{"formula": "Si(100)-(2×1), with one NH2 and one H on each dimer, and every NH2 on the same side of the row", "case": "reaction N-H* + AlMe3 → N-AlMe2* + CH4 (first ligand exchange), 1.18 nm² cell", "xc": "HSE06-D3(BJ)//r²SCAN+rVV10 with a ωB97M-V cluster correction", "remark": "not checked against measurements", "reactant adsorption energy (negative if bound) [eV]": -1.39, "energy of reaction ΔE_r (reactants and products both separated) [eV]": -1.31, "energy change on going from infinitely separated reactants to surface-bound products, before any desorb [eV]": -1.52, "desorption energy E_des of the gaseous product [eV]": 0.21}
{"formula": "α-cristobalite SiO2(101) surface with 4.9 single silanols/nm²", "case": "etch step (*O)SiF3 + H2O(g) → *OH + SiF3(OH)(g) (H2O breaking the last Si-O back bond), in-plane cell area of 1.63 nm²", "xc": "HSE06-D3(BJ)//r²SCAN+rVV10 with a CCSD(T) cluster correction", "remark": "not checked against measurements", "reactant adsorption energy (negative if bound) [eV]": -0.54, "energy of reaction for infinitely separated reactants and products [eV]": 0.43, "final-state energy relative to the separated reactants (products still adsorbed) [eV]": -0.26, "desorption energy of the gas-phase product [eV]": 0.69}